Computed values

r²SCAN+rVV10 run on single Rh atom on unsupported pristine trigonal-prismatic (1H) monolayer MoS₂ at 2% equibiaxial tensile strain (remark: this method missed its lab check) finished: binding energy at the most stable site, relative to the free atom (positive = bound) = 3.09 eV, energy of the transition state for crossing the sheet, with the free atom as zero = -0.18 eV, relative energy of the deepest site (zero: Rh atom in its bulk) = 2.69 eV, E_f of the penetration transition state (μ_Rh = bulk Rh) = 5.61 eV
rev-vdW-DF2 on r²SCAN+rVV10 geometries run on individual Fe atom on a free-standing 1H-MoSe₂ monolayer in which O occupies one Se site of the upper Se plane (remark: the same calculation in r2SCAN+rVV10 missed its lab check) finished: binding energy at the most stable site, relative to the free atom (positive = bound) = 1.83 eV, energy of the transition state for crossing the sheet, with the free atom as zero = -1.00 eV, energy relative to an adatom on the pristine sheet at its deepest site = 0.03 eV, energy of the penetration transition state referenced to the adatom on the pristine sheet = 0.85 eV
r2SCAN run on Al [Fm3̄m], Si-F pair (Si on Al's site and F off-centre on a vacant Al site), 108-site supercell, 4.11 Å apart, on lattice sites 2.82 Å apart, sharing no host neighbours, F beside 3 Al (remark: this method missed its lab check on indium's pairs in Cu and Ag; may include binding to the vacancy beside F) finished: E_b (positive if bound) = 0.072 eV
r²SCAN+rVV10 run on lone Li atom on free-standing graphene with a single C vacancy, strained by +2% biaxially (remark: this method missed its lab check) finished: binding energy at the most stable site, relative to the free atom (positive = bound) = 3.05 eV, energy of the transition state for crossing the sheet, with the free atom as zero = -0.66 eV, relative energy of the deepest site (zero: Li atom in its bulk) = -1.43 eV, E_f of the penetration transition state (μ_Li = bulk Li) = 0.96 eV
rev-vdW-DF2 on r²SCAN+rVV10 geometries run on one Bi atom on a free-standing trigonal-prismatic (1H) MoS₂ monolayer missing two adjacent S atoms from its upper face (remark: the same calculation in r2SCAN+rVV10 missed its lab check) finished: binding energy at the most stable site, relative to the free atom (positive = bound) = 3.16 eV, energy of the transition state for crossing the sheet, with the free atom as zero = 3.44 eV, energy relative to an adatom on the pristine sheet at its deepest site = -2.76 eV, energy of the penetration transition state referenced to the adatom on the pristine sheet = 3.84 eV
rev-vdW-DF2 on r²SCAN+rVV10 geometries run on one Sb atom on free-standing graphene with a four-atom hole (one C and its three neighbours) whose 6 rim atoms each carry one H (remark: the same calculation in r2SCAN+rVV10 missed its lab check) finished: binding energy at the most stable site, relative to the free atom (positive = bound) = 1.11 eV, energy of the transition state for crossing the sheet, with the free atom as zero = 0.15 eV, energy relative to an adatom on the pristine sheet at its deepest site = -0.93 eV, energy of the penetration transition state referenced to the adatom on the pristine sheet = 0.34 eV
RPBE on rescaled r²SCAN geometries run on Cu [Fm-3m], Mg-B pair (Mg on Cu's site and interstitial B), 108-site supercell, 2.90 Å apart, sharing 3 host neighbours, B beside 6 Cu (remark: not checked against measurements; the lone B has another site of nearly the same energy) finished: E_b (positive if bound) = 0.164 eV
rev-vdW-DF2 on r²SCAN+rVV10 geometries run on one Pd atom on a free-standing pristine PtS₂ monolayer with the octahedral 1T structure (remark: the same calculation in r2SCAN+rVV10 missed its lab check) finished: binding energy at the most stable site, relative to the free atom (positive = bound) = 2.44 eV, energy of the transition state for crossing the sheet, with the free atom as zero = 0.96 eV